formula	symmetry	system	method	remark	result
SiO2(101) (α-cristobalite, OSiMe3: 2.4 nm⁻², OH: 2.4 nm⁻²)	-	S atom (in Cl2OS; bonded to O and 2 Cl, and to C of the surface) of reacted SOCl2 (turned into CH3Cl2OS (with CH3 from the slab, on Si)), coverage 0.61 per nm²	r2SCAN on r2SCAN+rVV10 geometries	one of several forms of this termination; other products may be lower	Bader charge of S (ground state) 1.14 e
(001) slab in vacuum with 6 cation layers cleaved from bulk θ-Al2O3 (space group C2/m)	-	indexed on a 11.8 × 2.9 × 5.6 Å cell, at -2% biaxial strain, bare	r2SCAN+rVV10	not checked against measurements	mean bond length of O bound to 2 cations (at the surface) 1.66 Å; mean Bader charge of O bound to 2 cations (at the surface) -1.61 e; mean bond length of O bound to 4 cations (at the surface) 1.97 Å; mean Bader charge of O bound to 4 cations (at the surface) -1.68 e
diamond (carbon)	-	S_C-B_C pair, in its lowest form at each charge	HSE06 hybrid DFT	-	relaxation volume (charge -1, Fermi level at the valence band top) 10.1 Å³; relaxation volume (charge -1, Fermi level at the conduction band bottom) 9.2 Å³; slope of the formation energy with tensile biaxial strain in the (001) plane (charge -1, Fermi level at the valence band top, minimum over orientations) -822 meV/%; slope of the formation energy with tensile biaxial strain in the (001) plane (charge -1, Fermi level at the valence band top, maximum over orientations) -371 meV/%; slope of the formation energy with tensile strain under uniaxial stress along [110] (charge -1, Fermi level at the valence band top, minimum over orientations) -662 meV/%; slope of the formation energy with tensile strain under uniaxial stress along [110] (charge -1, Fermi level at the valence band top, maximum over orientations) -152 meV/%
Ge(100)-(2×1), with one OH and one H on each dimer, and every OH on the same side of the row	-	surface O atom (bonded to H and Ge, and to Zn of the adsorbate; donating an H bond to O; level with the adsorbate-free surface's top heavy atom) beside reacted ZnEt2 (split into C2H6OZn (with OH from the slab, on O) and C2H5 (on Ge)), coverage 0.78 per nm²	PBEsol ΔSCF on r2SCAN+rVV10 geometries	its lab check passed, but had no case like this; other products may be lower	core-level O 1s binding energy (from the vacuum level of the adsorbate-free surface, calibrated to one measured line) 536.44 eV
amorphous In-Ga-Zn oxide (In:Ga:Zn = 1:1:2)	-	Zn atom (bonded to 4 O; 2.82 Å from the defect) at an O vacancy (charge 0; the missing O was bonded to 1 In and 2 Zn; nearest metals Zn at 1.6 Å, Zn at 1.6 Å, In at 2.1 Å, Zn at 2.8 Å and In at 3.0 Å)	r2SCAN meta-GGA	such values missed their lab check; a learned potential made the glass	quadrupole coupling C_Q of ⁶⁷Zn 16.2 MHz; field-gradient asymmetry η 0.40
polar orthorhombic hafnium dioxide	Pca21	Zr_Hf-Ta_Hf pair, charge -1, spin 1, about C1 symmetry, nucleus: Ta with 7 O at 2.12 to 2.30 Å, part of the defect and with the most spin	PBEsol on HSE06 geometries	transition-metal guests' couplings missed their lab check; the electron may be partly the host's own; the orbital term is left out, and may be large; the isotropic part lacks core polarization	axial ¹⁸¹Ta hyperfine coupling b (A∥ = a + 2b) 14.0 MHz
N diffusion along the Σ11 [1-10] symmetric tilt boundary with a (113) boundary plane in fcc Cu	-	-	RPBE	the same calculation in r2SCAN missed its lab check	segregation energy from its most stable site in bulk Cu (negative if bound) -0.43 eV
co-substituted layered hexagonal Al0.75Sc0.25N (no buckling allowed) with Ca at a cation fraction of 4.17% and O at an anion fraction of 4.17%	-	stress-free, one quasi-random Al34Sc12Ca2N46O2 cell	r2SCAN+rVV10	not checked against measurements	energy relative to the wurtzite phase 124.9 meV per formula unit
substrate-free ultrathin film of anatase-type TiO2 (parent space group I41/amd, (101) orientation, 6 cation layers)	-	2×1 cell, bare, doped with 2 Dy for Ti and 1 O vacancy per 39 Å² cell, dopants in the middle layers	PBEsol on r2SCAN+rVV10 geometries	not checked against measurements	solution energy (taking up bixbyite Dy2O3 and giving off rutile TiO2) 1.001 eV per Dy; magnitude of the change on doping in the vacuum-level step 0.17 eV
gaseous PMe2(SiMe3)	-	name: dimethyl(trimethylsilyl)phosphine	binary-encounter-Bethe (BEB) theory on Hartree-Fock orbitals with an ωB97M-V threshold	not checked against measurements	electron-impact ionization rate coefficient (Maxwellian electrons, kT = 2 eV) 8.3e-16 m³/s; electron-impact ionization rate coefficient (Maxwellian electrons, kT = 3 eV) 5.4e-15 m³/s; electron-impact ionization rate coefficient (Maxwellian electrons, kT = 5 eV) 3.2e-14 m³/s; electron-impact ionization rate coefficient (Maxwellian electrons, kT = 10 eV) 1.6e-13 m³/s
hexagonal La2O3	P-3m1	Al on La's site next to Al on La's site, charge 0, atom: O with 5 La at 2.44 to 2.86 Å, 3.6 Å from the defect	HSE06 ΔSCF on r2SCAN geometries	such values missed their lab check	core-level O 1s binding-energy shift (relative to the same site in the perfect crystal) -0.25 eV; core-level O 1s binding-energy shift (relative to the mean over O's sites in the perfect crystal) -0.51 eV
SiH3Cl adsorbed on Si-terminated Mo3Si(110) precovered with 3.0 CO per nm²	-	1.35 nm² cell	r2SCAN+rVV10//rev-vdW-DF2	the same calculation in rev-vdW-DF2 missed its lab check on clean surfaces	adsorption energy (negative if bound) -1.64 eV; change in adsorption energy from the clean surface (positive if weaker) 0.05 eV